{"formula": "Zr₄Co₂In₅(001)", "sg": "#10", "case": "half a plane of In termination above In and Zr", "xc": "r2SCAN meta-GGA", "surface energy [J/m2]": 1.3}
{"formula": "Ga2O3", "case": "Ti migration by the interstitial mechanism, β-phase, charge +4", "xc": "RPA+ on r2SCAN's orbitals", "remark": "this method missed its lab check", "migration barrier (along [0 0 1]) [eV]": 0.87}
{"formula": "Ca₂PdAuAs₂(101̄0)", "sg": "#187", "case": "PdAs termination above AuAs", "xc": "r2SCAN meta-GGA", "work function [eV]": 4.9}
{"formula": "CaCo₂Ga₃(001)", "sg": "#63", "case": "half a plane of Co termination above CaGa₃", "xc": "r2SCAN meta-GGA", "tensile surface stress averaged over directions [N/m]": 1.1}
{"formula": "Zn₃GaAlSe₆", "sg": "#146", "case": "Al-on-Ga antisite", "xc": "r2SCAN with HSE06 band edges", "transition level above valence band (+1/0) [eV]": 0.11, "transition level below conduction band (+1/0) [eV]": 2.48}
{"formula": "ZrₓCr₁₋ₓO₂ (x = 0.625)", "sg": "#14", "case": "configurationally random alloy", "xc": "r2SCAN meta-GGA", "mean nearest neighbour distances (Zr–O) [Å]": 2.14, "mean nearest neighbour distances (Cr–O) [Å]": 2.02}
{"formula": "Pd₃Zn₅(221)", "sg": "#65", "case": "PdZn termination above PdZn₃", "xc": "r2SCAN meta-GGA", "tensile surface stress averaged over directions [N/m]": 2.6}
{"formula": "Cu₂Al₂SeS₃", "sg": "#5", "case": "H interstitial", "xc": "r2SCAN with HSE06 band edges", "remark": "further charges may be stable", "zero phonon line (electron capture at charge +1) [eV]": 1.62, "relaxation energy (electron capture at charge +1) [eV]": 1.78}
{"formula": "La₂Al₂Ge₃(101̄)", "sg": "#12", "case": "Ge termination above Al", "xc": "r2SCAN meta-GGA", "outer atoms move out from slab middle (Ge) [Å]": -0.22}
{"formula": "zinc-blende InP", "sg": "F-43m", "case": "W on In's site, in the growth that favours it most", "xc": "r2SCAN+rVV10 with HSE06 band edges", "formation energy with Fermi level in mid gap [eV]": 2.57}
{"formula": "chalcopyrite AgAlTe₂(101)", "case": "Te termination above Al, from the bulk band edges", "xc": "r2SCAN+rVV10", "ionization potential [eV]": 5.4}
{"formula": "wurtzite GaN", "sg": "#186", "case": "Mg-for-Ga substitution neighboring a P-for-N substitution", "xc": "r2SCAN meta-GGA", "remark": "Mg_Ga–P_N(+5) may not be converged; Mg_Ga–P_N can rearrange into a lower defect", "transition level above valence band (+5/0) [eV]": 0.01}
{"formula": "c-Si", "case": "Pt at a substitutional site neighboring Sb at a substitutional site", "xc": "HSE06 hybrid DFT", "transition level above valence band (+1/0) [eV]": 0.53, "transition level below conduction band (+1/0) [eV]": 0.61, "transition level above valence band (0/-1) [eV]": 0.96, "transition level below conduction band (0/-1) [eV]": 0.19}
{"formula": "HgTe", "sg": "#216", "xc": "r2SCAN+rVV10", "states at Fermi level with spin-orbit coupling [per eV per atom]": 0.00}
{"formula": "α-Al₂O₃", "sg": "#167", "case": "Ge-for-Al substitution neighboring a Ti-for-Al substitution", "xc": "PBE0", "remark": "some electrons of Ge_Al–Ti_Al(-3) may be the host's own", "binding energy (positive if they attract) (Ge_Al(-2) + Ti_Al(-1) → Ge_Al–Ti_Al(-3)) [eV]": -0.33}
{"formula": "K₄Ni₃O₆", "sg": "#1", "xc": "r2SCAN+U", "magnetic moment [μB/atom]": 0.0}